Simulation summary

compound, system, functional, remark, total EI cross section (70 eV) [Å²], total EI cross section (100 eV) [Å²], total EI cross section (200 eV) [Å²], total EI cross section (500 eV) [Å²], total EI cross section (1000 eV) [Å²]
gaseous IrBr3, name: iridium tribromide, binary-encounter-Bethe (BEB) theory on Hartree-Fock orbitals with an ωB97M-V threshold, not checked against measurements; Hartree-Fock's electronic state may differ from DFT's, 15.8, 15.1, 11.7, 6.76, 4.07
gaseous Ti(SiH3)Cl3, name: trichloro(silyl)titanium, binary-encounter-Bethe (BEB) theory on Hartree-Fock orbitals with an ωB97M-V threshold, not checked against measurements; Hartree-Fock's electronic state may differ from DFT's, 16.1, 15.5, 12.0, 6.95, 4.18
gaseous ZnH(OiPr), name: hydrido(isopropoxo)zinc, binary-encounter-Bethe (BEB) theory on Hartree-Fock orbitals with an ωB97M-V threshold, not checked against measurements, 12.8, 12.7, 10.6, 6.58, 4.13
gaseous WHF2, name: difluorohydridotungsten, binary-encounter-Bethe (BEB) theory on Hartree-Fock orbitals with an ωB97M-V threshold, not checked against measurements; Hartree-Fock's electronic state may differ from DFT's; a ground state's spin is unsure, 6.64, 6.81, 5.90, 3.75, 2.35
gaseous FeI2(CO), name: carbonyldiiodoiron, binary-encounter-Bethe (BEB) theory on Hartree-Fock orbitals with an ωB97M-V threshold, not checked against measurements; its ionization threshold is unsure; Hartree-Fock's electronic state may differ from DFT's, 15.6, 14.7, 11.3, 6.61, 4.03
gaseous GaMe2(nPr), name: dimethyl(propyl)gallium, binary-encounter-Bethe (BEB) theory on Hartree-Fock orbitals with an ωB97M-V threshold, not checked against measurements, 17.3, 16.8, 13.4, 7.99, 4.91
gaseous Si(CF3)Cl2, name: dichloro(trifluoromethyl)silicon, binary-encounter-Bethe (BEB) theory on Hartree-Fock orbitals with an ωB97M-V threshold, not checked against measurements, 11.9, 12.1, 10.2, 6.27, 3.89
gaseous GaCl(OH), name: chloro(hydroxo)gallium, binary-encounter-Bethe (BEB) theory on Hartree-Fock orbitals with an ωB97M-V threshold, not checked against measurements, 7.63, 7.54, 6.22, 3.88, 2.45